- GaN(10-10) carrying 4.1 × 10¹⁴ HF cm⁻² on a termination of one NH2 per top Ga and one H per top N, 0.99 nm² supercell: r²SCAN+rVV10 avg. Bader partial charge, added F on 1 Ga -0.79 e, ⟨d(F–Ga)⟩ for added F bonded to 1 Ga 1.844 Å
- baddeleyite (zirconia), Hf-N pair (Hf_Zr–N_O), charge 0, spin 1/2, on the O site with 3 Zr at a mean 2.09 Å, about C1 symmetry, nucleus: Zr with 6 O at 2.07 to 2.28 Å and 1 N at 2.12 Å, 2.12 Å from the atom with the most spin: r²SCAN on HSE06 geometries (remark: this charge is never the stable one; the isotropic part is numerically unsure by about 3 MHz; the isotropic part lacks core polarization; in a test radical the isotropic part was over 25% off the all-electron value) isotropic ⁹¹Zr HFCC 14.4 MHz
- the aqueous conversion of [Fe(C6H15NO3)(H2O)5]³⁺ (octahedral, sextet, ligand bound by 1 alcohol O, protonated at alcohol O ×2 and amine N) to [Fe(C6H15NO3)(H2O)4]³⁺ (octahedral, sextet, ligand bound by 1 alcohol O and 1 alcohol OH, protonated at alcohol O, amine N and coordinated alcohol O), balanced by liquid water; ligand, in any protonation state: triethanolamine: r²SCAN-D4/SMD//B3LYP-D4 with no outer waters (remark: not checked against measurements) ΔG° at 25 °C 18.0 kJ/mol
- amorphous Ga-Zn-O with Ga:Zn = 2:1, O atom (bonded to 2 Ga and 2 Zn at 1.83 to 2.22 Å), undefected host, quenched structure no. 3: r²SCAN with semicore states (remark: such values missed their lab check; a learned potential made the glass; the sign means little, as η is near 1) C_Q(¹⁷O) -2.72 MHz
- amorphous Ga-Zn-O with Ga:Zn = 1:2, 14 O atoms (those within 4 Å of the defect) at an O vacancy holding one H (charge -1; as H on metal; the missing O was bonded to 1 Ga and 3 Zn; nearest metals Zn at 1.3 Å, Ga at 1.7 Å, Zn at 2.0 Å, Zn at 2.1 Å and Zn at 3.2 Å): DFT-r2SCAN (remark: not checked against measurements; a learned potential made the glass; it may ionize in a larger cell; metals trap two of the electrons, and in HSE06 such forms are almost never as stable as charge +1; without the cell's charged background, about 0.2 eV higher per unit of positive charge) initial-state contribution to the mean oxygen 1s binding-energy shift from the same atoms in the absence of the defect -0.12 eV
- clean α-quartz SiO2(0001) with siloxane-bridge termination, etch step (*O)3SiF + HCl(g) → (*O)2SiClF + *OH (HCl breaking the Si-O back bond; once the site has reacted with 1 HF), cell area 1.44 nm²: HSE06-D3(BJ)//r²SCAN+rVV10 with a ωB97M-V cluster correction (remark: r2SCAN+rVV10 missed its lab check on barriers) Ea (from the adsorbed state) 1.49 eV, transition-state energy relative to the separated reactants 1.26 eV, Ea (reverse) 0.44 eV, overall Ea (max. rise from any state to a later state) 1.49 eV
- MoF6* → MoF5* + F* on Mo(110) precovered with 14.3 Al/nm², supercell area of 1.12 nm²: harmonic transition-state theory on rev-vdW-DF2 (remark: this method missed its lab check on clean surfaces' barriers; the saddle is mainly another motion than the bond's breaking; may be too fast, as any rise to the separated fragments isn't counted) log10 of the reaction probability per incident gas molecule at 300 °C 0.0
- wurtzite AlN [P63mc], Sn on Al's site, charge 0, spin 1/2, about Cs symmetry, nucleus: Sn with 4 N at 2.10 to 2.16 Å, part of the defect and with the most spin: DD-PBE0 on HSE06 geometries (remark: this charge is never the stable one) net spin within the atom's Voronoi cell 0.261 electrons
- interstitial H near the Ge(001)/Al2O3 interface, 4.6 Å into the amorphous Al2O3 from interface 1, the upper (001) face of Ge against Al2O3, bonded to 1 O at charge +1, bonded to 2 Al at charge -1, Fermi level at the VBM of Ge, against H2 molecules: DFT-r2SCAN (remark: one site in one model; includes a wider rearrangement of the stack; not checked against measurements) E^f (q = +1) -0.84 eV
- Ni(cyclo[C(CHCH3)CHCHCHCH])(EtCp) adsorbed on Al-terminated Ni2Al3(10-11): rev-vdW-DF2 (remark: this method missed its lab check; some starts fell apart, so it may be short-lived) formation energy (reference species: Ni(s), CH4(g), H2(g)) 10.88 eV
- a parallel bilayer of GaS sliding from AbbA BccB to AbbA CaaC stacking, under a vertical pressure of 8 GPa, sites lettered from the bottom, anions in capitals: r²SCAN+rVV10 (remark: not checked against measurements; the shear stress is rough) maximum interlayer shear stress 1520 MPa
- gas-phase ligand exchange Ti(CH3)2Cp2 + AlH3 → TiH(CH3)2Cp + AlH2Cp: ωB97X-D3(BJ) entropy of the singlet transition state for step 2 of 2 relative to the separated reactants at 298 K and 1 bar -153.3 J/(mol K), zero-point vibrational energy (ZPVE) of the transition state relative to the separated reactants for singlet step 2 of 2 7.2 kJ/mol
- reaction cyclo[C(CH3)(Si)CHCHCHCH]* → (MeCp)* + Si* on Sc/Si-terminated ScSi(010) (axes c < a < b): harmonic transition-state theory on r²SCAN+rVV10//rev-vdW-DF2 (remark: the same calculation in rev-vdW-DF2 missed its lab check on barriers) log10 kf(200 °C) in s⁻¹ 10.1, log10 kf(300 °C) in s⁻¹ 10.5, log10 kf(400 °C) in s⁻¹ 10.8, log10 of the site-normalized backward rate constant in s⁻¹ at unit coverages, 300 °C -4.8
- bare Cu2O(111), Si atom (in C3H9Si; bonded to 3 C, and to O of the surface) of reacted SiMe3Cl (split into C3H9Si (on Cu and O) and Cl (on Cu)), coverage 0.81 per nm²: r²SCAN ΔSCF on r²SCAN+rVV10 geometries (remark: not checked against measurements; another termination may be more stable; the surface is metastable, as it has a lower form; includes a rearrangement of the slab; other products may be lower) shift of the silicon 2p3/2 binding energy from that of silicon bonded to 3 C and one Cl in trimethylsilyl chloride vapour -0.62 eV, ground-state (initial-state) contribution to the Si 2p3/2 binding-energy shift relative to Si bonded to 3 C and Cl in gaseous SiMe3Cl 0.85 eV, core-hole screening contribution to the silicon 2p3/2 shift relative to Si bonded to 3 C and Cl in gaseous Me3SiCl -1.47 eV
- adsorbed AlH2(CH3) on the Al-terminated ZrAl3(110) slab in the D0₂₃ structure: rev-vdW-DF2 adsorption-induced change in zero-point energy 0.07 eV, net QTAIM charge on the adsorbate -1.05 e, Δφ on adsorption at 1.47 nm² per adsorbate 0.05 eV, highest unscaled harmonic adsorbate frequency ω_max 3014 cm⁻¹
- a-In-Sb-O (In:Sb = 5:1) containing an H_i defect, in charge state -1, bonded as H–O(In)2 with O–In distances 2.12, 2.28 Å, next O 1.81 Å from H: DFT-r2SCAN (remark: a learned potential made the glass; this method's wavenumbers just missed their lab check) calculated harmonic O-H stretch frequency 3427 cm⁻¹, r(O–H) 0.980 Å, Bader charge on H 0.59 e
- the reaction SiH3CH3* → SiH2CH3* + H* on Si-terminated PtSi(011) (axes b < a < c) precovered with 5.1 F per nm², 1.58 nm² cell: harmonic transition-state theory on RPBE//rev-vdW-DF2 (remark: it may split as it lands; the reactant is unbound in this method, so this means little) log10 kf(200 °C) in s⁻¹ 6.8, log10 kf(300 °C) in s⁻¹ 7.8, log10 kf(400 °C) in s⁻¹ 8.4
- baddeleyite-type hafnium oxide, Lu-Nb pair (Lu_Hf–Nb_Hf), charge -1, spin 1/2, about C1 symmetry, nucleus: Hf with 7 O at 2.01 to 2.27 Å, 3.4 Å from the atom with the most spin: PBEsol on HSE06 geometries net spin within the atom's Voronoi cell 0.011 electrons
- BH2OC(CH3)(CHC(CH3)(O))* → BHOC(CH3)(CHC(CH3)(O))* + H* on Ir(100): optB88-vdW//rev-vdW-DF2 (remark: the same calculation in rev-vdW-DF2 missed its lab check; no saddle was found on the path) apparent activation energy along the proposed path, relative to the reactant in the gas phase -2.17 eV
- F⁻-induced Si–Ge bond scission in the SiGe model cluster SiH2(OH)-GeH3 in water, 1 M etchant, 3 more waters treated explicitly, associative channel: r²SCAN-D4/SMD//B3LYP-D4 (remark: this method missed its lab check; rough, as its top isn't a saddle; ωB97M-V's barriers for Ge and SiGe are far above those from measured etch rates) activation free energy at 25 °C (largest rise from the reactants or any earlier minimum) 30.6 kJ/mol, decadic logarithm of the Eyring–Polanyi rate per bond in s⁻¹ at 25 °C with etchant at 1 mol dm⁻³ 7.4
- otherwise clean Si(001)-2×1, with its top layer of Ge, loss peak (mostly the symmetric Si-H stretch of SiH2 bonded to two Ge) in the infrared difference spectrum (after less before, reacting groups only, field normal to the surface, 20 cm-1 line width) of the step SiH2* → SiH* + H* (bridging neighbouring atoms of two dimers in one row (Ge and Ge)), 2.4 nm² surface cell: r²SCAN+rVV10 (remark: the product may have lower forms) band position (harmonic approximation) 2154 cm⁻¹
- bixbyite In2O3 [Ia-3], Al on In's site next to N on O's site, charge 0, spin 1/2, on the In site with 6 O at a mean 2.18 Å, about C1 symmetry, nucleus: Al with 5 O at 1.96 to 2.02 Å and 1 N at 2.01 Å, part of the defect, 2.01 Å from the atom with the most spin: DD-PBE0 on HSE06 geometries (remark: the isotropic part lacks core polarization) ²⁷Al isotropic hyperfine coupling constant -26.4 MHz, b(²⁷Al) = (A∥ − A_iso)/2 0.61 MHz
- InF3(01-12), reaction In* + 3 F* + 3 iPrOH(g) → In vacancy + In(OiPr)3(g) + 3 HF(g) at a top In atom (originally bonded to 6 F), 1.17 nm² cell: ωB97M-V//r²SCAN+rVV10 (remark: r2SCAN+rVV10 missed its lab check on which materials etch) overall reaction energy per removed atom 5.70 eV
- the reaction MoCl4* → MoCl3* + Cl* on Si-terminated tetragonal MoSi2(112) precovered with 7.3 H per nm², 1.24 nm² cell: RPBE//rev-vdW-DF2 (remark: the layer rearranges into a higher form than its reference, and a lower one may exist) barrier height from the adsorbed reactant to the transition state 0.10 eV, ETS relative to the gas-phase reactant -0.27 eV, ETS(covered) − ETS(clean), both relative to the gas phase 0.94 eV